1. monoclinic Be₂Cd₂ZnHgS₆ [No. 8]: BEEF-vdW mean atomic volume 21.4 Å^3/atom